Calculated properties

AgAlS₂ (silver thioaluminate) (space group Pna2₁, #33), (100) surface plane, 13.2 Å thick by PBEsol -> surface energy 0.5 J/m²
Mg2AgGaSe4 (space group I-42m), (100) surface, 11.9 Å film by r²SCAN -> surface energy 0.7 J/m²